Relaxed structures from a DFT study of these cases:
- P on Ge's site with added H near the interface of pseudomorphic Si0.5Ge0.5 on Si(001)
- P on Ge's site near the interface of pseudomorphic Si0.5Ge0.5 on Si(001)

They can include metastable forms and reference structures, such as a clean host or a free molecule. Learned potentials proposed many of the starting structures, and made any amorphous part.

A periodic cell (Ge59HPSi180, charge +2), relaxed in HSE06:
241
Lattice="12.174 0 0 0 12.174 0 0 0 33.1968" pbc="T T T"
Ge 7.912 0.598 0.684
Si 11.594 1.821 0.67
Si 3.046 3.023 0.73
Si 6.674 4.271 0.666
Ge 10.345 5.475 0.66
Ge 1.835 6.673 0.711
Si 5.466 7.973 0.683
Ge 9.117 9.167 0.695
Ge 0.631 10.312 0.695
Si 4.271 11.578 0.721
Ge 6.079 6.119 2.045
Ge 0.031 0.023 2.103
Si 3.656 1.209 2.108
Ge 7.252 2.457 2.098
Ge 11 3.632 2.09
Si 2.416 4.819 2.104
Ge 9.79 7.323 2.121
Si 1.233 8.499 2.12
Si 4.9 9.773 2.088
Si 8.482 10.965 2.119
Si 1.868 0.614 3.508
Si 5.45 1.793 3.508
Ge 9.129 3.048 3.509
Si 0.629 4.263 3.51
Ge 4.233 5.483 3.487
Ge 7.903 6.741 3.52
Si 11.64 7.883 3.509
Ge 3.065 9.16 3.497
Si 6.688 10.368 3.504
Ge 10.322 11.559 3.497
Si 6.088 0.003 4.889
Ge 1.23 2.433 4.928
Ge 4.87 3.625 4.926
Si 0.029 6.07 4.875
Si 3.664 7.319 4.884
Si 7.293 8.574 4.894
Ge 10.996 9.704 4.896
Si 2.469 11.007 4.902
Ge 9.724 1.216 4.976
Ge 8.498 4.879 4.952
Si 7.855 0.62 6.317
Si 3.043 3.065 6.344
Si 6.688 4.227 6.343
Ge 10.396 5.488 6.333
Ge 1.853 6.687 6.282
Ge 5.485 7.909 6.287
Ge 9.132 9.098 6.322
Ge 0.644 10.414 6.332
Si 4.277 11.595 6.261
Si 11.58 1.817 6.353
Ge 3.684 1.227 7.717
Si 7.261 2.417 7.696
Si 11 3.627 7.696
Si 2.505 4.885 7.7
Ge 1.203 8.518 7.743
Ge 4.855 9.783 7.694
Ge 8.554 11 7.722
Si 0.002 0.046 7.767
Ge 6.101 6.056 7.751
Si 9.725 7.281 7.755
Ge 9.127 3.047 9.047
Si 1.842 0.576 9.116
Si 5.498 1.867 9.141
Ge 0.649 4.304 9.082
Si 4.259 5.461 9.142
Si 7.938 6.702 9.131
Ge 6.704 10.367 9.145
Si 10.4 11.538 9.143
Ge 11.52 7.892 9.194
Ge 3.036 9.158 9.175
Si 1.546 2.523 10.364
Ge 9.638 1.178 10.504
Si 4.876 3.661 10.513
Ge 8.515 4.862 10.525
Si 2.408 10.999 10.546
Ge 6.088 0.053 10.568
Si 0.062 6.065 10.583
Ge 3.668 7.273 10.576
Ge 7.309 8.498 10.567
Si 10.905 9.745 10.563
H 0.351 2.356 11.407
Ge 0.572 10.383 11.925
Si 7.897 0.588 12.028
Si 3.133 3.077 11.977
Ge 6.675 4.231 11.967
Ge 10.373 5.484 11.966
Si 1.831 6.666 11.971
Si 5.489 7.885 11.973
Si 9.12 9.163 11.961
Ge 4.214 11.598 11.961
Ge 11.247 1.712 12.244
Si 2.397 4.856 13.349
Si 3.673 1.26 13.358
Si 7.345 2.426 13.372
Ge 6.025 6.074 13.421
Ge 9.679 7.332 13.404
Ge 1.209 8.508 13.353
Ge 4.885 9.723 13.351
Si 8.558 10.955 13.372
P 10.898 3.696 13.486
Si 0.002 12.093 13.496
Ge 1.865 0.633 14.778
Ge 5.499 1.841 14.8
Si 9.093 3.083 14.809
Si 0.592 4.255 14.755
Si 4.176 5.443 14.81
Si 7.873 6.664 14.808
Ge 11.535 7.959 14.818
Ge 3.061 9.079 14.805
Ge 6.727 10.376 14.786
Si 10.328 11.526 14.808
Si 6.081 0.003 16.21
Ge 9.733 1.219 16.179
Ge 1.192 2.462 16.211
Si 4.852 3.675 16.189
Si 8.503 4.888 16.194
Ge 12.152 6.068 16.196
Si 3.64 7.247 16.208
Ge 7.302 8.496 16.215
Si 10.93 9.769 16.236
Ge 2.445 10.943 16.225
Si 7.878 0.613 17.579
Si 11.545 1.829 17.611
Si 3.065 3.067 17.581
Si 6.677 4.265 17.552
Si 10.308 5.459 17.588
Si 1.835 6.681 17.587
Si 5.44 7.889 17.582
Si 9.137 9.134 17.603
Si 0.577 10.354 17.593
Si 4.288 11.572 17.596
Si 3.647 1.224 18.934
Si 7.286 2.446 18.928
Si 6.083 6.081 18.937
Si 9.737 7.3 18.945
Si 1.201 8.516 18.93
Si 4.861 9.728 18.938
Si 8.511 10.964 18.939
Si 12.162 0.001 18.955
Si 10.933 3.652 18.956
Si 2.436 4.869 18.954
Si 1.822 0.613 20.296
Si 5.468 1.835 20.296
Si 9.107 3.043 20.303
Si 0.6 4.26 20.299
Si 4.263 5.476 20.305
Si 7.906 6.695 20.296
Si 11.562 7.904 20.301
Si 3.029 9.13 20.29
Si 6.687 10.343 20.295
Si 10.332 11.569 20.305
Si 6.077 0 21.647
Si 9.724 1.219 21.661
Si 1.209 2.435 21.656
Si 4.865 3.653 21.664
Si 8.512 4.872 21.659
Si 12.172 6.084 21.661
Si 3.648 7.308 21.652
Si 7.301 8.522 21.656
Si 10.948 9.737 21.652
Si 2.426 10.956 21.651
Si 7.9 0.606 23.013
Si 11.555 1.828 23.013
Si 3.035 3.045 23.014
Si 6.69 4.263 23.019
Si 10.342 5.477 23.014
Si 1.825 6.696 23.013
Si 5.473 7.915 23.01
Si 9.126 9.128 23.014
Si 0.6 10.35 23.009
Si 4.253 11.566 23.007
Si 12.165 0.001 24.369
Si 3.646 1.218 24.366
Si 7.3 2.434 24.372
Si 10.952 3.653 24.372
Si 2.431 4.871 24.371
Si 6.082 6.09 24.372
Si 9.736 7.304 24.372
Si 1.212 8.524 24.367
Si 4.865 9.742 24.366
Si 8.515 10.955 24.37
Si 1.82 0.613 25.723
Si 5.472 1.826 25.724
Si 9.127 3.041 25.729
Si 0.604 4.266 25.728
Si 4.257 5.478 25.727
Si 7.91 6.695 25.729
Si 11.562 7.916 25.728
Si 3.039 9.133 25.721
Si 6.69 10.346 25.726
Si 10.341 11.566 25.727
Si 6.083 0 27.08
Si 9.737 1.218 27.088
Si 1.216 2.441 27.082
Si 4.869 3.651 27.083
Si 8.519 4.867 27.086
Si 12.171 6.092 27.088
Si 3.646 7.306 27.078
Si 7.301 8.521 27.083
Si 10.952 9.742 27.086
Si 2.433 10.961 27.076
Si 7.906 0.609 28.44
Si 11.568 1.829 28.441
Si 3.044 3.048 28.44
Si 6.694 4.256 28.444
Si 10.345 5.478 28.443
Si 1.825 6.703 28.443
Si 5.473 7.908 28.434
Si 9.124 9.134 28.443
Si 0.61 10.355 28.435
Si 4.257 11.568 28.436
Si 0.014 0.006 29.797
Si 3.651 1.22 29.795
Si 7.299 2.429 29.805
Si 10.961 3.653 29.801
Si 2.44 4.877 29.798
Si 6.079 6.083 29.795
Si 9.729 7.305 29.797
Si 1.219 8.535 29.795
Si 4.868 9.736 29.784
Si 8.518 10.963 29.8
Si 11.561 7.921 31.14
Si 6.683 10.351 31.146
Si 10.357 11.575 31.143
Si 1.839 0.608 31.167
Si 5.466 1.831 31.163
Si 9.132 3.038 31.153
Si 0.622 4.256 31.153
Si 4.261 5.481 31.168
Si 7.898 6.697 31.153
Si 3.051 9.136 31.152
Si 9.771 1.223 32.511
Si 1.241 2.437 32.527
Si 4.846 3.65 32.534
Si 8.486 4.856 32.496
Si 0.009 6.094 32.478
Si 3.671 7.323 32.515
Si 7.278 8.526 32.504
Si 10.958 9.749 32.489
Si 2.478 10.961 32.523
Si 6.058 12.167 32.506

A periodic cell (Ge59HPSi180, charge +1, net moment 1 μB), relaxed in HSE06:
241
Lattice="12.174 0 0 0 12.174 0 0 0 33.1968" pbc="T T T"
Ge 7.91 0.588 0.688
Si 11.593 1.809 0.673
Si 3.045 3.013 0.731
Si 6.672 4.257 0.664
Ge 10.346 5.462 0.661
Ge 1.836 6.66 0.712
Si 5.466 7.961 0.683
Ge 9.12 9.154 0.695
Ge 0.632 10.301 0.699
Si 4.27 11.565 0.725
Ge 6.072 6.1 2.041
Ge 0.029 0.011 2.109
Si 3.654 1.197 2.11
Ge 7.249 2.445 2.103
Ge 10.999 3.619 2.095
Si 2.415 4.806 2.109
Ge 9.79 7.308 2.122
Si 1.234 8.484 2.121
Si 4.898 9.756 2.091
Si 8.485 10.95 2.118
Si 1.868 0.599 3.512
Si 5.446 1.78 3.511
Ge 9.129 3.03 3.514
Si 0.629 4.246 3.515
Ge 4.232 5.466 3.493
Ge 7.9 6.712 3.511
Si 11.642 7.864 3.51
Ge 3.066 9.135 3.504
Si 6.691 10.347 3.499
Ge 10.321 11.543 3.503
Ge 1.229 2.415 4.936
Ge 4.865 3.61 4.936
Si 0.029 6.052 4.881
Si 3.655 7.292 4.901
Si 7.284 8.54 4.879
Ge 10.997 9.682 4.896
Si 2.472 10.986 4.899
Si 6.094 12.157 4.879
Ge 9.725 1.199 4.984
Ge 8.498 4.86 4.956
Si 4.288 11.572 6.248
Si 7.85 0.602 6.319
Si 6.69 4.205 6.348
Ge 10.398 5.462 6.337
Ge 1.848 6.646 6.306
Ge 5.487 7.883 6.292
Ge 9.122 9.052 6.299
Ge 0.648 10.393 6.328
Si 11.581 1.796 6.363
Si 3.042 3.043 6.358
Ge 3.693 1.19 7.703
Si 7.263 2.402 7.71
Si 11.001 3.609 7.709
Si 2.471 4.839 7.741
Ge 1.201 8.498 7.745
Ge 4.859 9.764 7.691
Ge 8.542 10.949 7.684
Si 0.016 0.019 7.768
Ge 6.097 6.03 7.761
Si 9.723 7.255 7.755
Si 1.864 0.578 9.103
Si 5.488 1.855 9.14
Ge 9.14 3.001 9.06
Ge 0.634 4.216 9.144
Si 4.249 5.431 9.147
Si 7.94 6.676 9.139
Ge 6.706 10.36 9.143
Si 10.378 11.489 9.087
Ge 11.518 7.866 9.196
Ge 3.042 9.139 9.171
Ge 9.7 1.114 10.474
Si 1.347 2.378 10.491
Si 4.827 3.631 10.53
Ge 8.515 4.831 10.536
Si 10.916 9.735 10.549
Si 2.417 10.988 10.525
Ge 6.118 0.06 10.573
Si 0.054 6.034 10.585
Ge 3.669 7.253 10.575
Ge 7.313 8.49 10.565
Ge 11.718 1.493 11.706
Ge 0.604 10.323 11.919
Ge 4.223 11.602 11.947
Si 7.947 0.625 12.011
Si 3.053 3.032 11.96
Ge 6.646 4.231 11.959
Ge 10.341 5.567 11.982
Si 1.835 6.627 11.967
Si 5.488 7.886 11.97
Si 9.114 9.21 11.952
H 11.232 2.826 12.8
Ge 1.226 8.463 13.345
Ge 4.886 9.731 13.342
Si 3.679 1.262 13.353
Si 7.366 2.451 13.363
Si 2.395 4.83 13.352
Ge 6.024 6.081 13.421
Ge 9.658 7.403 13.407
Si 8.558 10.996 13.363
Si 0.02 12.095 13.392
P 10.835 4.005 13.693
Ge 1.845 0.634 14.737
Ge 5.512 1.855 14.785
Si 9.068 3.142 14.848
Si 0.608 4.349 14.827
Si 4.17 5.451 14.806
Si 7.866 6.689 14.81
Ge 11.537 7.986 14.818
Ge 3.061 9.088 14.799
Ge 6.729 10.397 14.774
Si 10.358 11.58 14.75
Si 6.085 0.022 16.202
Ge 9.745 1.247 16.157
Ge 1.187 2.471 16.188
Si 4.854 3.687 16.184
Si 8.476 4.926 16.226
Si 3.644 7.264 16.208
Ge 7.301 8.523 16.212
Si 10.939 9.824 16.204
Ge 2.44 10.968 16.209
Ge 12.169 6.14 16.254
Si 7.889 0.634 17.562
Si 11.547 1.851 17.604
Si 3.058 3.079 17.567
Si 6.657 4.295 17.571
Si 10.305 5.487 17.598
Si 1.853 6.731 17.62
Si 5.441 7.91 17.581
Si 9.15 9.166 17.581
Si 0.579 10.379 17.585
Si 4.285 11.591 17.583
Si 12.163 0.024 18.949
Si 3.646 1.242 18.927
Si 7.288 2.462 18.92
Si 2.437 4.885 18.95
Si 9.737 7.334 18.942
Si 1.208 8.559 18.948
Si 4.859 9.752 18.933
Si 8.515 10.986 18.929
Si 10.933 3.672 18.953
Si 6.071 6.108 18.95
Si 1.824 0.632 20.293
Si 5.47 1.85 20.289
Si 9.107 3.058 20.299
Si 0.601 4.277 20.296
Si 4.255 5.494 20.313
Si 7.906 6.72 20.295
Si 11.563 7.926 20.303
Si 3.035 9.162 20.301
Si 6.69 10.361 20.286
Si 10.334 11.587 20.299
Si 6.077 0.016 21.643
Si 9.724 1.234 21.658
Si 1.21 2.451 21.654
Si 4.867 3.667 21.662
Si 8.513 4.89 21.653
Si 12.172 6.101 21.658
Si 3.642 7.327 21.655
Si 7.299 8.542 21.654
Si 10.947 9.756 21.653
Si 2.428 10.982 21.658
Si 7.901 0.618 23.01
Si 11.557 1.84 23.01
Si 3.037 3.057 23.012
Si 6.693 4.275 23.016
Si 10.343 5.489 23.011
Si 1.822 6.711 23.015
Si 5.473 7.929 23.01
Si 9.125 9.143 23.013
Si 0.6 10.365 23.01
Si 4.258 11.583 23.01
Si 12.165 0.014 24.369
Si 3.647 1.231 24.369
Si 7.301 2.445 24.369
Si 10.952 3.664 24.37
Si 2.431 4.882 24.369
Si 6.082 6.101 24.37
Si 9.735 7.314 24.37
Si 1.209 8.537 24.368
Si 4.864 9.753 24.366
Si 8.514 10.967 24.37
Si 1.821 0.62 25.723
Si 5.475 1.835 25.725
Si 9.129 3.048 25.727
Si 0.605 4.273 25.726
Si 4.258 5.485 25.726
Si 7.911 6.701 25.728
Si 11.56 7.923 25.728
Si 3.039 9.14 25.721
Si 6.69 10.353 25.726
Si 10.341 11.574 25.728
Si 6.082 0.005 27.08
Si 9.737 1.223 27.089
Si 1.216 2.446 27.082
Si 4.87 3.657 27.084
Si 8.519 4.872 27.085
Si 12.17 6.097 27.087
Si 3.646 7.311 27.078
Si 7.3 8.526 27.083
Si 10.95 9.748 27.087
Si 2.431 10.966 27.077
Si 7.907 0.61 28.441
Si 11.569 1.83 28.441
Si 3.044 3.049 28.44
Si 6.695 4.257 28.445
Si 10.346 5.479 28.443
Si 1.825 6.703 28.442
Si 5.473 7.908 28.434
Si 9.124 9.134 28.444
Si 0.61 10.356 28.436
Si 4.257 11.568 28.436
Si 0.012 0.005 29.799
Si 3.649 1.218 29.796
Si 7.298 2.428 29.806
Si 10.96 3.651 29.801
Si 2.439 4.875 29.798
Si 6.079 6.082 29.796
Si 9.729 7.303 29.798
Si 1.218 8.533 29.795
Si 4.867 9.735 29.784
Si 8.518 10.962 29.802
Si 11.563 7.915 31.14
Si 6.683 10.345 31.148
Si 10.357 11.57 31.145
Si 1.839 0.603 31.168
Si 5.465 1.823 31.163
Si 9.132 3.032 31.154
Si 0.622 4.25 31.153
Si 4.261 5.476 31.168
Si 7.899 6.692 31.154
Si 3.05 9.131 31.153
Si 9.769 1.216 32.514
Si 1.239 2.43 32.529
Si 4.844 3.641 32.533
Si 8.485 4.849 32.497
Si 0.008 6.086 32.479
Si 3.671 7.315 32.515
Si 7.279 8.519 32.505
Si 10.96 9.742 32.49
Si 2.477 10.954 32.525
Si 6.056 12.159 32.51

A periodic cell (Ge59HPSi180, charge +1, net moment 1 μB), relaxed in HSE06:
241
Lattice="12.174 0 0 0 12.174 0 0 0 33.1968" pbc="T T T"
Ge 7.9 0.594 0.688
Si 11.583 1.816 0.672
Si 3.034 3.018 0.73
Si 6.662 4.263 0.667
Ge 10.335 5.471 0.663
Ge 1.824 6.668 0.712
Si 5.454 7.966 0.684
Ge 9.105 9.163 0.7
Ge 0.618 10.309 0.696
Si 4.259 11.571 0.724
Ge 6.058 6.107 2.044
Ge 0.013 0.018 2.107
Si 3.637 1.202 2.109
Ge 7.234 2.45 2.104
Ge 10.983 3.626 2.094
Si 2.398 4.811 2.106
Ge 9.774 7.317 2.125
Si 1.214 8.494 2.118
Si 4.881 9.762 2.091
Si 8.463 10.96 2.125
Si 1.849 0.609 3.513
Si 5.426 1.786 3.51
Ge 9.112 3.04 3.515
Si 0.612 4.254 3.514
Ge 4.212 5.472 3.49
Ge 7.882 6.726 3.515
Si 11.624 7.877 3.513
Ge 3.041 9.151 3.5
Si 6.664 10.361 3.507
Ge 10.303 11.554 3.502
Ge 1.205 2.424 4.936
Ge 4.84 3.614 4.931
Si 0.007 6.061 4.879
Si 3.623 7.304 4.886
Si 7.265 8.557 4.884
Ge 10.979 9.698 4.9
Si 2.448 10.999 4.904
Si 6.054 12.168 4.894
Ge 9.704 1.208 4.984
Ge 8.475 4.87 4.956
Si 7.824 0.61 6.314
Si 6.661 4.215 6.34
Ge 10.375 5.475 6.336
Ge 1.823 6.658 6.303
Ge 5.446 7.905 6.271
Ge 9.104 9.076 6.306
Ge 0.627 10.411 6.337
Si 4.242 11.598 6.278
Si 11.557 1.807 6.366
Si 3.017 3.053 6.357
Ge 3.626 1.219 7.748
Si 7.227 2.406 7.696
Si 10.97 3.619 7.708
Si 2.448 4.85 7.734
Ge 6.045 6.05 7.728
Ge 1.179 8.508 7.742
Ge 4.828 9.773 7.691
Ge 8.519 10.972 7.697
Si 12.162 0.036 7.781
Si 9.701 7.271 7.751
Ge 9.099 3.002 9.044
Si 5.46 1.863 9.14
Ge 0.61 4.235 9.134
Si 4.22 5.444 9.143
Si 7.88 6.704 9.088
Ge 6.68 10.36 9.139
Si 10.356 11.513 9.106
Si 1.785 0.627 9.173
Ge 11.501 7.882 9.197
Ge 3.013 9.153 9.176
Ge 9.666 1.138 10.492
Si 4.799 3.638 10.524
Ge 8.435 4.857 10.456
Si 2.384 11.004 10.532
Ge 6.079 0.052 10.562
Si 1.24 2.445 10.581
Si 0.037 6.043 10.575
Ge 3.644 7.264 10.576
Ge 7.297 8.491 10.557
Si 10.899 9.747 10.552
Ge 11.531 1.749 11.906
Ge 6.629 4.216 11.946
Ge 10.282 5.499 11.877
Ge 0.564 10.394 11.931
Ge 4.196 11.601 11.949
Si 7.907 0.585 11.998
Si 3.035 3.053 11.969
Si 1.812 6.651 11.98
Si 5.479 7.882 11.966
Si 9.119 9.157 11.953
P 10.549 3.52 13.097
Si 7.273 2.393 13.347
Ge 1.221 8.515 13.341
Ge 4.885 9.729 13.338
Si 3.63 1.258 13.351
Si 2.504 4.883 13.364
Ge 6.078 6.086 13.41
Ge 9.704 7.326 13.391
Si 8.554 10.958 13.354
Si 12.136 12.172 13.417
H 11.806 3.942 14.061
Si 9.035 3.04 14.729
Ge 1.826 0.626 14.753
Ge 5.452 1.822 14.785
Si 4.257 5.47 14.814
Si 7.912 6.675 14.799
Ge 11.565 7.954 14.81
Ge 3.07 9.084 14.801
Ge 6.731 10.377 14.772
Si 10.341 11.542 14.762
Si 0.914 4.37 14.974
Ge 9.757 1.23 16.14
Si 8.555 4.875 16.144
Si 6.091 0.006 16.199
Si 4.885 3.675 16.187
Si 3.671 7.263 16.211
Ge 7.325 8.504 16.204
Si 10.951 9.787 16.201
Ge 2.451 10.958 16.21
Ge 1.287 2.442 16.266
Ge 0.049 6.135 16.267
Si 6.728 4.264 17.527
Si 7.905 0.622 17.554
Si 11.569 1.847 17.589
Si 3.136 3.056 17.626
Si 10.343 5.458 17.57
Si 1.892 6.733 17.639
Si 5.471 7.899 17.58
Si 9.166 9.146 17.581
Si 0.591 10.361 17.582
Si 4.302 11.575 17.588
Si 0.004 0.015 18.938
Si 7.318 2.447 18.916
Si 10.958 3.658 18.948
Si 6.115 6.079 18.92
Si 9.759 7.305 18.923
Si 4.883 9.737 18.935
Si 8.534 10.974 18.922
Si 3.699 1.215 18.963
Si 2.468 4.876 18.962
Si 1.235 8.556 18.959
Si 1.842 0.619 20.29
Si 5.514 1.834 20.309
Si 9.133 3.046 20.296
Si 0.624 4.266 20.295
Si 4.297 5.48 20.304
Si 7.931 6.702 20.284
Si 11.581 7.909 20.294
Si 3.062 9.156 20.309
Si 6.713 10.352 20.286
Si 10.353 11.577 20.294
Si 3.672 7.314 21.649
Si 7.32 8.526 21.646
Si 10.963 9.742 21.644
Si 6.11 0 21.656
Si 9.745 1.223 21.656
Si 1.228 2.439 21.652
Si 4.891 3.656 21.665
Si 8.532 4.877 21.65
Si 0.015 6.089 21.656
Si 2.447 10.975 21.662
Si 7.927 0.608 23.019
Si 11.574 1.831 23.009
Si 3.054 3.049 23.009
Si 6.713 4.268 23.018
Si 10.359 5.481 23.009
Si 1.843 6.7 23.007
Si 5.494 7.922 23.008
Si 9.142 9.133 23.009
Si 0.614 10.353 23.006
Si 4.276 11.579 23.012
Si 0.003 0.003 24.367
Si 3.661 1.226 24.37
Si 7.316 2.437 24.372
Si 10.964 3.655 24.369
Si 2.444 4.874 24.367
Si 6.097 6.095 24.37
Si 9.748 7.306 24.367
Si 1.224 8.526 24.363
Si 4.879 9.746 24.364
Si 8.532 10.955 24.373
Si 1.831 0.615 25.721
Si 5.486 1.832 25.726
Si 9.14 3.044 25.729
Si 0.615 4.268 25.724
Si 4.269 5.481 25.724
Si 7.922 6.698 25.728
Si 11.572 7.917 25.725
Si 3.05 9.135 25.718
Si 6.701 10.349 25.726
Si 10.354 11.567 25.73
Si 6.089 0.001 27.08
Si 9.743 1.218 27.089
Si 1.222 2.441 27.081
Si 4.876 3.655 27.084
Si 8.526 4.868 27.086
Si 0.002 6.091 27.085
Si 3.651 7.307 27.077
Si 7.306 8.522 27.084
Si 10.959 9.74 27.087
Si 2.438 10.961 27.075
Si 7.91 0.609 28.441
Si 11.572 1.829 28.441
Si 3.047 3.048 28.439
Si 6.699 4.257 28.445
Si 10.35 5.478 28.443
Si 1.828 6.702 28.442
Si 5.476 7.907 28.434
Si 9.128 9.133 28.444
Si 0.615 10.354 28.435
Si 4.261 11.567 28.435
Si 0.011 0.004 29.798
Si 3.648 1.218 29.794
Si 7.297 2.427 29.806
Si 10.959 3.651 29.801
Si 2.438 4.874 29.797
Si 6.077 6.082 29.797
Si 9.727 7.302 29.798
Si 1.217 8.532 29.796
Si 4.866 9.734 29.784
Si 8.516 10.961 29.801
Si 11.557 7.919 31.142
Si 6.68 10.348 31.148
Si 10.353 11.574 31.144
Si 1.835 0.605 31.167
Si 5.461 1.826 31.163
Si 9.128 3.036 31.154
Si 0.618 4.254 31.153
Si 4.257 5.478 31.168
Si 7.895 6.695 31.155
Si 3.047 9.133 31.153
Si 9.761 1.219 32.514
Si 1.231 2.433 32.527
Si 4.836 3.643 32.533
Si 8.477 4.852 32.499
Si -0.001 6.09 32.479
Si 3.662 7.317 32.516
Si 7.27 8.522 32.507
Si 10.947 9.746 32.491
Si 2.468 10.956 32.523
Si 6.048 12.162 32.509
